We ran ωB97M-V//r²SCAN+rVV10 on adsorbed CH$_2$ on alpha-cristobalite SiO$_2$(101), 4.9 single SiOH/nm² (coverage 0.61 per nm², reacted: CH3 (with H from the surface, on O)) (remark: the same calculation in r2SCAN+rVV10 missed its lab check; other products may be lower) and found that its reactive adsorption energy relative to the gas-phase molecule (negative = exothermic) is -4.01 eV.